DFT results

Q: What does LDA give for Hf substituting for Cd in zinc-blende CdTe in F-43m (1 in 16) (remark: doubtful: the moment doesn't fit the electron count, so bands are partly filled on this k-mesh)?
A: The net μ_spin per cell is 1.75 μB and the largest local magnetic moment (spin contribution) is 0.670 μB.

Task: estimate the HSE06 result for a Vac_F⁰ center in trigonal Mn₂SrF₆ in P-31m (27-atom supercell).
Answer: theoretical E_LUMO − E_HOMO 1.530 eV, net μ_spin per cell 29 μB and largest local magnetic moment (spin contribution) 4.464 μB

Q: What does PBEsol give for Ag substituting for Au in MnPd9Au2 in P4/mmm (1 in 4)?
A: The D(E) averaged from about 0.4 eV below to about 0.4 eV above E_F is 1.075 states/eV per atom, the spin polarization near E_F is 5.34 % and the largest local magnetic moment (spin contribution) is 3.919 μB.

Q: What does r2SCAN give for the (110) surface of Mg3Sc4Rh in P4/mmm (4.6 Å film) (remark: doubtful)?
A: The total magnetic moment per atom is 0.02 μ_B/atom.

Task: estimate the r2SCAN result for monoclinic CaRbBrI₂ in P2₁/m.
Answer: hole conductivity effective mass (directional harmonic mean) 2.004 mₑ

Task: estimate the r2SCAN result for a sheet of CuC4N2H4Cl2.
Answer: ionisation energy 5.90 eV

Task: estimate the r2SCAN result for Ir2Rh in I4/mmm.
Answer: V/N 14.1 Å^3/atom

Q: What does PET-OMAD-S+D3(BJ) (machine-learned potential) give for monoclinic Zr₄TeSSe₆ in Pm?
A: The incompressibility is 42 GPa.

Task: estimate the MACE-MPA-0 (machine-learned potential) result for tetragonal NiRuHfSi₂ in I-4m2.
Answer: G_H 74.87 GPa, Young's modulus (Voigt–Reuss–Hill average) 198.9 GPa, elastic stiffness constant C11 262.1 GPa, elastic stiffness constant C12 136.5 GPa, elastic stiffness constant C13 159.3 GPa and elastic stiffness constant C33 315.9 GPa

Q: What does r2SCAN give for a Vac_Mg⁰ center (site 2 of 2) in tetragonal Ga₂Mg₃Si₃N₈ in P-4 (32-atom supercell)?
A: The net μ_spin per cell is 2 μB and the largest local magnetic moment (spin contribution) is 0.361 μB.

Q: What does rVV10 give for triclinic Pt₂Te₂Se₅S₃ in P1?
A: The theoretical band gap E_g is 0.00 eV.

Task: estimate the HSE06 result for tetragonal Ge₃Si₅ in I-42m.
Answer: theoretical largest spacing between adjacent energy levels near the Fermi level 1.109 eV and theoretical E_LUMO − E_HOMO 1.109 eV

Task: estimate the PBEsol result for the (110) surface of half-Heusler TiRhSb in F-43m (6.4 Å film).
Answer: electron work function 4.27 eV

Q: What does r2SCAN+D3(BJ) give for Ta4Se7S in Pm?
A: The V/N is 21.6 Å^3/atom.

Q: What does r2SCAN give for tetragonal Rh₅HfY₄(110) in P4/mmm (4.7 Å thick film) (remark: doubtful)?
A: The D(E) averaged from about 0.2 eV below to about 0.2 eV above E_F is 0.651 states/eV per atom.

Task: estimate the r2SCAN+D3(BJ) result for a nanosheet of tungstenite (WS₂) in P6₃/mmc (number of layers: 1).
Answer: average distance from each atom to its closest neighbor 2.407 Å, vertical height h between the lowest and highest atoms 3.124 Å and a-axis length 3.172 Å

Q: What does HSE06 give for a thin film exposing the (111) face of SnCu₃ (about 9 Å thick, with indium in place of the outermost tin)?
A: The theoretical band gap E_g is 0.00 eV.

Q: What does optB88-vdW give for a Ba_Sr center in tetragonal InCaSr₂N in P4/mmm (1 out of 12) (remark: doubtful: it includes the strain energy of another functional's geometry)?
A: The substitutional energy is 0.37 eV.

Task: estimate the optB88-vdW result for a Hf_Ta center in tetragonal TaTi₂Sb in P4₂/mmc (1 out of 8) (remark: doubtful: it includes the strain energy of another functional's geometry).
Answer: substitutional energy -0.22 eV

Task: estimate the HSE06 result for an Y_Sc center in a sheet of ScSe₂ (1 out of 12).
Answer: a-axis length 3.894 Å, length of lattice vector b 7.142 Å, vertical height h between the lowest and highest atoms 3.360 Å, mean distance between the dopant and its 6 nearest neighbours 2.843 Å and relative change in area per atom 0.962 %

Q: What does PBEsol give for tetragonal SnCdPb₂Te₄ in P4/mmm (remark: doubtful)?
A: The D(E) averaged from about 0.4 eV below to about 0.4 eV above E_F is 0.180 states/eV per atom.

Q: What does LDA give for orthorhombic Ni₃Y₂B₆(010) in Cmmm (4.3 Å thick film)?
A: The electron work function is 3.22 eV.

Q: What does mBEEF give for a Vac_Te⁰ center in rhombohedral PdTe in R-3m (28-atom supercell)?
A: The D(E) averaged from about 0.4 eV below to about 0.4 eV above E_F is 0.495 states/eV per atom.

Task: estimate the r2SCAN+D3(BJ) result for the (100) surface of Cd5OS4 in I-4m2 (6.1 Å film) (remark: doubtful: the cells may differ in a second way, such as a distortion that only some of them made, so their differences needn't come from the stated change).
Answer: ionisation energy 5.75 eV

Q: What does PBEsol give for tetragonal Zn₂IrMg(100) in I4/mmm (3.8 Å thick film) (remark: doubtful)?
A: The D(E) averaged from about 0.2 eV below to about 0.2 eV above E_F is 0.532 states/eV per atom.

Task: estimate the PBEsol result for tetragonal RhTa₈(100) in I4/mmm (9.7 Å thick film).
Answer: surface energy γ 3.31 J m⁻²

Task: estimate the LDA result for triclinic HgSnS₂(010) in P-1 (10.4 Å thick film) (remark: doubtful: it includes the strain energy of another functional's geometry).
Answer: surface energy γ 0.63 J m⁻²

Q: What does r2SCAN give for a sheet of Ta2BSe2 in R-3m (2 layers)?
A: The D(E) averaged from about 0.2 eV below to about 0.2 eV above E_F is 0.306 states/eV per atom.

Task: estimate the optPBE-vdW result for cubic Ni₈N(111) in Fm-3m (12.3 Å thick film).
Answer: total magnetic moment per atom 0.28 μ_B/atom

Q: What does HSE06 give for monoclinic Cd₄BeS₂Te₃ in Cm?
A: The theoretical band gap E_g is 0.98 eV.

Q: What does r2SCAN give for a Va_O⁰ center (site 4 of 5) in monoclinic V₂O₅ in Cc (in the vanadium-rich limit, using a cell of 28 atoms)?
A: The E_f is -0.42 eV.

Q: What does r2SCAN give for RbAu2PSe4 in I222?
A: The V/N is 29.7 Å^3/atom.